Simulation summary

RbHf₂Br₉ (rubidium hafnium bromide) (P2/c); GW (G0W0@r2SCAN); calculated electronic band gap 5.4 eV
Ga4GeSb2Te (I-42m); HSE06; net magnetic moment μ 0.0 Bohr magnetons per atom
CsCd(NO₂)₃ (caesium cadmium nitrite) (R3); r2SCAN+rVV10; density ρ 4.05 g/cm^3; energy relative to competing phases 98 meV per atom; cohesion energy 3.83 eV per atom
intermetallic HoIn (Pm3̄m); PBEsol; density ρ 9.32 g/cm^3; energy relative to competing phases 8 meV per atom; density of states at the Fermi energy 0.51 per eV per atom
CsLaMgTe₃ (cesium lanthanum magnesium telluride) (Cmcm); r2SCAN+rVV10; formation energy per atom -1.5 eV per atom
MnFe3 (P4/mmm), (110) surface; r2SCAN; surface energy σ 2.1 J/m2
ScHf₆N (scandium hafnium nitride) (C2/c); r2SCAN; calculated electronic band gap 0.0 eV
Zr₃WN₆ (zirconium tungsten nitride) (Cmc2₁); G0W0 with spin-orbit coupling; calculated electronic band gap 2.6 eV
Mg4Te3S (P-43m); r2SCAN+rVV10; average volume per atom 30 Å^3/atom
Bi₁₂SiO₂₀ (bismuth silicon oxide) (I23); a search for surface states (r2SCAN) (remark: may differ on a face or cut of like energy); calculated extension of empty surface states into the gap from the conduction band edge 0.01 eV; calculated in-gap extent of occupied surface states above the bulk VBM 0.11 eV; calculated energy range of the band gap covered by surface states 0.12 eV
KSmF₄ (potassium samarium fluoride) (Pnma); r2SCAN; ε_STH − ε_VBM 4.35 eV; STH binding energy 1.77 eV; hole polaron migration barrier 0.447 eV
Au2 O10 Se3 (Cmc2₁); r2SCAN with spin-orbit coupling; r2SCAN spin splitting at the conduction band minimum 5 meV; r2SCAN k-linear spin-splitting coefficient at the CBM 0.26 eV Å; Rashba contribution to the spin texture at the conduction band edge (r2SCAN) 48 %; r²SCAN single-axis weight of the spin polarisation at the bottom of the conduction band 100 %; overall weight of one spin axis in the CB-edge spin texture with the r2SCAN meta-GGA 100 %; ΔE_valley (VBM, r2SCAN) 0.000 meV
Al1 B2 Bi1 O6 (C2); r2SCAN+rVV10; ε_STH − ε_VBM 2.42 eV; STH binding energy 0.82 eV
GaRuO₄ (gallium ruthenium oxide) (I4₁md), (211) facet; r2SCAN (remark: may be polar); surface energy σ 1.4 J/m2
Ba₃ZnNb₂O₉ (barium zinc niobium oxide) (P3̄m1); r2SCAN; contribution of {0001} to the surface area of the equilibrium crystal shape (ECS) 2.7 %
B33 HfPt (Cmcm); r2SCAN; shear modulus 62 GPa; Young's modulus of elasticity 169 GPa
BiBe₂₆Se₂₇ (bismuth beryllium selenide) (F4̄3m); r2SCAN; net magnetic moment μ 0.0 Bohr magnetons per atom
TlCr₃S₅ (thallium chromium sulfide) (C2/m), (201̄) facet; HSE06, as a correction to r2SCAN+rVV10 (remark: about 0.5 eV more on a face of like energy); HSE06 ionization potential 5.33 eV; EA (HSE06) 3.71 eV
Be2 P4 Si1 Sn1 (I4̄); r2SCAN+rVV10; shear modulus 63 GPa; Young's modulus of elasticity 154 GPa
Fe₆AlGe (iron aluminum germanide) (P4/mmm); r2SCAN; average vacancy-set energy 1.50 eV
Ag₂BeSnS₄ (silver beryllium tin sulfide) (I4̄); r2SCAN+rVV10; formation energy per atom -0.5 eV per atom
intermetallic Sc₃Ir₂Cu (Cmmm); r2SCAN; bulk modulus K 146 GPa
SrCaTbBiO6 (P-1); r2SCAN+rVV10 (remark: 4f moments left out); net magnetic moment μ 0.0 Bohr magnetons per atom
rock-salt yttrium mononitride (Fm3̄m), neutral N vacancy (V_N); r2SCAN; net moment change per monovacancy (ΔM_vac) 0.00 μB
fergusonite erbium orthoniobate; r2SCAN; average volume per atom 12 Å^3/atom
V3Cr3C (Fd-3m); r2SCAN; bulk modulus K 258 GPa
N1 Si6 Ta10 (Pmma), without spin polarization; r2SCAN; average volume per atom 15 Å^3/atom
Sr₃(AsO₄)₂ (strontium orthoarsenate) (R3̄m); HSE06; calculated direct band gap 6.21 eV
Ni₅O₈ (nickel oxide) (R3̄m), (011̄5) facet; r2SCAN; ΔE_ads(COOH) at the r²SCAN level -3.20 eV; ΔE_ads(HCOO) at the r²SCAN level -1.47 eV; E_ads(COOH) − E_ads(HCOO) (r2SCAN) -1.732 eV
Sc₄HfN₅ (scandium hafnium nitride) (C2/m); r2SCAN; formation energy per atom -2.2 eV per atom
inverse spinel NiFe2O4 (Imma), transition: Curie; HSE06 fit to orders, Monte Carlo; Curie temperature from HSE06 energy mapping 675 K [experimental value: NiFe2O4 (Fd-3m): Curie temperature = 860 K (ferrimagnetic)]
intermetallic RaCa₂Pt (Cmcm); r2SCAN+rVV10; bulk modulus K 22 GPa